r2SCAN + T-matrix and Boltzmann transport gives Co on Ga's site in zinc-blende GaAs (F-43m) (charge -1, 3 unpaired electrons, no free-carrier scattering, 1e20 defects/cm³) (remark: this method missed its lab check on dopants that give free carriers; the defect's scattering is probably a little low; leaves out scattering by the defect's spin or reorientation; the change in the bonds probably reaches beyond the atoms calculated) a lattice contribution to the thermal conductivity at 200 K of 58.3 W/m-K, a lattice contribution to the thermal conductivity at 400 K of 27.9 W/m-K and a lattice contribution to the thermal conductivity at 600 K of 17.8 W/m-K.
HSE06 on r2SCAN+rVV10 geometries predicts that an isolated slab with 8 metal-atom layers built from bulk P42/nmc ZrO2 in the (112) orientation (indexed with a = 3.6 Å, b = 3.6 Å, c = 5.2 Å, clean slab biaxially strained by +1.5%) (remark: not checked against measurements; it may have no barrier to the lower form; only metastable; the k-mesh can miss a band edge) has a two-surface average ionization energy (IE) of 6.98 eV, a χ (mean of both faces) of 1.98 eV and a theoretical band-gap energy (counting any surface states) of 5.00 eV.
HSE06 predicts that a Ce_Y center in cubic Y2O3 (lattice site of multiplicity 8 and Wyckoff letter a, bonded to 6 O, bond lengths averaging 2.28 Å) has a minimum Ce–O interatomic distance in charge state +1 of 2.24 angstrom, an off-center displacement of Ce (charge state +1) of 0.00 angstrom, a minimum Ce–O interatomic distance in charge state 0 of 2.37 angstrom, an off-center displacement of Ce (charge state 0) of 0.00 angstrom, a minimum Ce–O interatomic distance in charge state -1 of 2.38 angstrom and an off-center displacement of Ce (charge state -1) of 0.13 angstrom.
harmonic transition-state theory on optB88-vdW//rev-vdW-DF2 predicts that CCHCHCCHC* → CCHCHC* + CHC* on the Si-terminated C49-TiSi2(021) surface (a < c < b) (remark: the same calculation in rev-vdW-DF2 missed its lab check on barriers) has a log10(kf/s⁻¹) at 200 °C of -0.3, a log10(kf/s⁻¹) at 300 °C of 1.9, a log10(kf/s⁻¹) at 400 °C of 3.5 and a lg(k_rev/s⁻¹) at 300 °C, site-normalised, unit coverages of 4.9.